Computed values

At the harmonic transition-state theory on r²SCAN+rVV10//rev-vdW-DF2 level, the reaction C2H5* → CH3* + CH2* on Si-terminated TaSi2(10-12) (remark: the same calculation in rev-vdW-DF2 missed its lab check on barriers) shows a log10 of the forward rate constant in s⁻¹ at 200 °C of -6.2, a log10 of the forward rate constant in s⁻¹ at 300 °C of -2.8 and a log10 of the forward rate constant in s⁻¹ at 400 °C of -0.4.

At the r²SCAN + Landauer transport level, the O interstitial solute at the 70° (10 -6 -4 1)/(8 -6 -2 -9) asymmetric GB in hcp-Ru (site ranked 1 of 137 from the most stable by a learned potential, 0.99 solute atoms per nm²) (remark: this method missed its lab check on pure metals' clean boundaries) shows an added area-specific resistance vs. the undoped boundary of 0.020 fΩ m², a Sharvin-corrected specific resistance of 0.780 fΩ m², an average probability that an electron coming from the (10 -6 -4 1) grain is reflected of 52.3 %, an average probability that an electron coming from the (8 -6 -2 -9) grain is reflected of 58.0 % and a ballistic Landauer conductance per unit area of 0.7075 ×10¹⁵ S/m².

At the ωB97X-D3(BJ) level, the transition state of the gas-phase abstraction MoO2Br2 + H → MoO2Br + HBr (doublet path) shows a length of the Mo-Br bond being cleaved of 2.57 Å, a Mayer bond order of the breaking Mo–Br bond of 0.72, an incipient H–Br bond distance of 1.95 Å and a Mayer bond order of the forming H-Br bond of 0.29.

At the r²SCAN with a full core hole level, an O atom (of a hydroxyl; neighbours In at 2.15 Å (which has 6 O), In at 2.24 Å (5 O), In at 2.36 Å (6 O); H at 1.065 Å; 1.06 Å from the defect) at interstitial H (charge +1; as a hydroxyl; nearest metals In at 2.6 Å, In at 2.6 Å, In at 2.7 Å, In at 2.8 Å and In at 2.8 Å) in amorphous oxide of In and Zn in the atomic ratio 1:1 (1 eV broadening, energy scale calibrated to ZnO's measured peak) (remark: such values missed their lab check; a learned potential made the glass; includes a lasting rearrangement of the glass) shows a X-ray absorption onset E_onset at the O K edge (0.25 Mb criterion) of 532.41 eV, a spectral centroid Ec of the oxygen K-edge absorption in the range 528 to 548 eV of 539.41 eV, a 1st peak energy in O K-XANES (of 2 peaks) of 533.7 eV and an E_peak (O K-edge XAS, 2nd of 2 peaks) of 540.7 eV.

According to rev-vdW-DF2, Ir(C2H4)2 adsorbed on Ir(211) (remark: this method missed its lab check) has an E_f [reference phases: Ir(s), CH4(g), H2(g)] of 1.91 eV.

At the RPBE//r²SCAN+rVV10 level, the reaction H* + H* → H2(g) (recombinative desorption) at neighbouring atoms of two dimers in one row (Ge-H and Ge-H) on H-covered Ge(001) with 2×1 reconstruction, in which the first atom is dimerized with one As atom (no H on As, 2.56 nm² cell) (remark: not checked against measurements) shows an energy change of reaction, final state = separated products of 0.97 eV, an energy change of reaction up to the adsorbed products of 1.01 eV and a desorption energy of the gaseous product of -0.03 eV.

At the G0W0 from r²SCAN + r²SCAN+rVV10 relaxation energies level, F on Se's site in 2H-WSe2 (P63/mmc) (remark: not converged with the cell's size; not checked against measurements) shows a (+1/0) thermodynamic transition level above the valence band edge of 0.84 eV and a (0/-1) thermodynamic transition level above the valence band edge of 1.34 eV.

At the r²SCAN+rVV10 level, the etch step (*O)SiF3 + CH3F(g) → *OCH3 + SiF4(g) (CH3F breaking the last Si-O back bond; once the site has reacted with 2 HF) on α-cristobalite SiO2(101) with 4.9 single silanols per nm² (1.63 nm² cell) (remark: this method missed its lab check on barriers; a higher saddle may lie on the way; the saddle covers only a later part of the step; the saddle covers only part of the step) shows an activation energy of the reverse reaction starting from the adsorbed products of 2.37 eV.

At the RPBE level, a V(Cu)-Cr(Cu) pair in Cu (copper) (in the lowest form on its migration path) (remark: a rival form or path lies close; the same calculation in PBEsol missed its lab check) shows a lowest eigenvalue of the elastic dipole tensor (positive for lattice expansion) of -1.4 eV, an intermediate eigenvalue of the elastic dipole tensor (positive for lattice expansion) of -0.2 eV and a highest principal component of the elastic dipole tensor, P_max (positive for expansion of the host) of 0.5 eV.

At the r2SCAN level, an In atom (bonded to 5 O; 3.81 Å from the defect) at an O vacancy holding two H (charge 0; as two H on metals; the missing O was bonded to 2 In and 2 Zn; nearest metals Zn at 2.0 Å, In at 2.1 Å, In at 2.2 Å, Zn at 2.5 Å and Zn at 3.4 Å) in amorphous InGaZnO_x (In/Ga/Zn molar ratio 2/1/1) (remark: not checked against measurements; a learned potential made the glass; with the core hole its sign may differ) shows an initial-state contribution to the In 1s binding energy shift from the average over In atoms in the defect-free film of 0.27 eV and an In 1s binding energy shift without final-state effects, relative to the same atom in the absence of the defect of -0.15 eV.

At the r2SCAN level, one additional H atom incorporated in an amorphous Pd78Cu6Si16 matrix (in one cell, at the highest saddle of the easiest endless path, with nearby atoms Pd 1.70, Pd 1.74, Pd 1.75 Å away, without zero-point energy) (remark: this method missed its lab check on diffusion barriers; a lowest site has an imaginary mode, so a lower one may exist; for H in metallic glasses such barriers are mostly above the measured ones; a learned potential made the glass) shows an activation energy for diffusion Qd of 0.23 eV.

According to HSE06 on r²SCAN+rVV10 geometries, a free-standing (011) film of 4 cation layers cut from polar orthorhombic (Pca21) ZrO2 (polar axis c, with 1 × (OH⁻ added on the positive face and H⁺ added on the negative face) per 38 Å² cell) (remark: not checked against measurements; rough, as the bare film leaves this phase) has an E(products) − E(reactants) per pair of charges put on the faces when the bare slab takes up H2O of -0.582 eV.

According to HSE06 (relaxed in HSE06), an O vacancy in amorphous In-Ga-Zn oxide (In:Ga:Zn = 5:1:3) (mean over sites) (remark: a learned potential made the glass; probably too shallow; leaves out levels buried in the valence band, so may be too shallow; some of its traps are shallow in r2SCAN, and may ionise in a larger cell) has a filled KS defect level referenced to the conduction-band minimum, charge 0 of -1.08 eV.

According to ωB97M-V//ωB97X-D3(BJ), the gas-phase oxidative addition of SiH4 to MoCl4 to form MoH(SiH3)Cl4 (remark: this method missed its lab check on activation energies; part of the path wasn't followed, so the barrier may be higher) has an enthalpy barrier at 298 K for the singlet channel relative to the free reactants of 135.7 kJ mol⁻¹.

According to PBE0-D3(BJ)//ωB97X-D3(BJ), the bimolecular gas-phase abstraction step CH3 + SiH2I2 → CH3I + SiH2I has a heat of reaction ΔH at 298 K of 62.8 kJ mol⁻¹.

At the ωB97X-D3(BJ) level, gaseous GaBr2I (name: dibromoiodogallium) shows a ZPVE of 0.073 eV.

At the r²SCAN+rVV10 level, wz-AlN with a cation-site Nd concentration of 16.7% (stress-free, one quasi-random Al40Nd8N48 cell) shows a cell volume per cation of 23.39 Å³, an axial ratio c/a of 1.592 and a mean u parameter of 0.3835.

At the ωB97M-V/SMD//B3LYP-D4 level, the third transition state in the aqueous cleavage of the Si-Si bond of SiH3-SiH3 (a cluster model of silicon) by OH⁻ with N(CH3)4⁺ (3 further explicit waters, etchant at 1 mol/L, its parts already together, associative path; at this point: H transfer) shows a net atomic charge of the silicon centre from intrinsic atomic orbitals of 1.00 e and a partial charge on the leaving silicon from intrinsic atomic orbital analysis of -0.10 e.

At the r²SCAN-D4//ωB97X-D3(BJ) level, the addition channel of the gas-phase MoO2F2 + H2 reaction leading to MoH(O)(OH)F2 (remark: not checked against measurements) shows an enthalpy of the singlet transition state relative to the separated reactants at 298 K of 148.0 kJ mol⁻¹.

At the r²SCAN+rVV10 level, one Ru atom on free-standing monolayer 1H-WSe2 with two neighbouring empty Se columns (where it lands) shows a Bader partial charge of ruthenium of -0.19 e, an atomic moment of ruthenium by Hirshfeld analysis of 1.69 μ_B, a N↑ − N↓ of 2 μ_B, a minimum Ru–W distance of 2.46 Å and a minimum Ru–Se distance of 2.64 Å.

According to transition-state theory on HSE06-D3(BJ)//r²SCAN+rVV10, the reaction OH* + Hacac → acac* + H2O (Hacac = acetylacetone (enol)) on non-crystalline HfO2 with 6.7 surface OH groups per square nanometer (1.19 nm² cell, gas at 10 Pa) (remark: not checked against measurements; one patch of a glass that a learned potential made) has an Arrhenius activation energy for desorption of the gaseous product at 250 °C of 0.51 eV and a base-10 logarithm of the product desorption rate constant in s⁻¹ at 250 °C of 11.3.

According to r²SCAN+rVV10, charge-compensated Ga-doped tetragonal Hf0.5Zr0.5O2 (P42/nmc) with Ga on 6.25% of cation sites and vacancies on 1.56% of O sites (clamped to the polar phase's (001) plane at -1% biaxial strain, in its own lowest orientation, one quasi-random Hf15Zr15Ga2O63 cell) has an effective coordination of O atoms of 3.2 and a mean bond distance of O to its bonded neighbours of 2.115 Å.

At the PBEsol ΔSCF on r²SCAN+rVV10 geometries level, an O atom (bonded to N) of intact adsorbed NO on bare Rh(111) surface (coverage 1.01 per nm²) (remark: not checked against measurements) shows an O 1s binding energy shift relative to O bonded to 2 H in gas-phase H2O, with the work function of the adsorbate-free surface added of -3.77 eV.

At the ωB97M-V//ωB97X-D3(BJ) level, the gas-phase dissociative electron attachment e⁻ + SiH2ClBr → SiH2Br⁻ + Cl (remark: not checked against measurements) shows a thermochemical onset at 0 K of 2.65 eV.

According to r2SCAN, the 24 Ga atoms in a-InGaZnO4 (defect-free, quenched sample 8) (remark: not checked against measurements; a learned potential made the glass) has a σ of the initial-state Ga 1s CLS over atoms of 0.28 eV, a most negative deviation of the initial-state gallium 1s binding energy from its mean of -0.55 eV and a largest upward shift of the Ga 1s core-level binding energy from its site-averaged value (initial-state model) of 0.49 eV.

At the RPBE level, F at the W(001)/TiN(001) coincidence interface (one solute atom per 0.80 nm², matched at 8:9 surface cells, rotated by 45°, TiN strained by -0.2% and -0.2%) (remark: not checked against measurements; an idealized interface, with no sites tried inside the TiN) shows a segregation energy at the preferred site with respect to the substitutional position in bulk W (negative = exothermic) of -4.72 eV.

According to r²SCAN+rVV10, an Y_Zr + V_O complex at the (010)-plane 180° domain wall in Pca2₁ orthorhombic ZrO2 (with the tetragonal pattern reversed and the polar layers in register, which is locally Pbca, charge +1, defect at (0, 0, 0) and (-0.25, -0.25, 0.25) of the non-polar parent's cell, 3-fold O site, one defect per 54 Å² of wall) (remark: the defect changes its form as the wall passes) has a shortest bond length of Y in the energetically favored domain of 2.18 Å and a Bader charge on Y in the energetically favoured domain of 2.22 e.

At the r²SCAN+rVV10 level, Ga-doped m-ZrO2 (P21/c), 6.25 cat% Ga, with 1.56% compensating O vacancies (clamped to the polar phase's (001) plane at -3% biaxial strain, in its own lowest orientation, one quasi-random Zr30Ga2O63 cell) shows an effective coordination of Ga atoms of 5.2, a mean bond distance of Ga to its bonded neighbours of 1.972 Å, an effective coordination of Zr atoms of 6.5, a mean bond distance of Zr to its bonded neighbours of 2.110 Å, an effective coordination of O atoms of 3.3 and a mean bond distance of O to its bonded neighbours of 2.102 Å.

At the transition-state theory on optB88-vdW//r²SCAN+rVV10 level, the reaction O-H* + MoO2Br2 → O-MoO2Br* + HBr on Cu2O(100) with a bridging OH density of 5.6 nm⁻², as a model of the native oxide on Cu (1.43 nm² cell, gas at 10 Pa) (remark: r2SCAN+rVV10 missed its lab check on sticking probabilities; the path was followed in a higher electronic state) shows a log10 kr (reverse reaction, kr in s⁻¹) at 250 °C of 6.9 and a decadic logarithm of the reaction probability per incident molecule at 250 °C of -0.5.

At the RPBE//r²SCAN+rVV10 level, the reaction SnH* + F* + SiH4(g) → SnH2* + SiH3F(g) at a top Sn atom (originally bonded to 5 O and 1 F) on fluorinated rutile SnO2(110) surface with F coverage of 9.3 nm⁻² (1.29 nm² cell) (remark: not checked against measurements; a state may be metastable; sensitive to the slab's thickness) shows a ligand uptake energy (negative = exothermic) of 0.97 eV.

At the optB86b-vdW on r²SCAN geometries level, vacancy-assisted Ti migration in tetragonal WSi2 (tungsten silicide) (I4/mmm) (on W's site, paired with a vacancy of W, rich limits set by the pure elements or spontaneous vacancies, ignoring other compounds) (remark: the same calculation in r2SCAN missed its lab check; may not be converged with the cell's size; an upper bound; diffusion in real samples may be far faster) shows an activation energy of diffusion with equilibrium vacancies, W-rich of 9.33 eV and an activation energy of diffusion with equilibrium vacancies, Si-rich of 8.40 eV.

At the RPBE on r²SCAN+rVV10 geometries level, a shorted capacitor of wurtzite Al0.67Sc0.33N (0001) between Ti-ended TiN(111) electrodes (6 cation planes thick, ordered alloy with zigzag chains of the rarer cation, rock-salt TiN strained to fit the film, abrupt single-domain model) (remark: the same calculation in r2SCAN+rVV10 missed its lab check; the electrode is strained by up to 5.6%; the film is so thin that its interfaces distort its middle; includes any change in the interface's bonding) shows a ΔΦB for electrons (P away from electrode − P toward electrode) of -1.30 eV.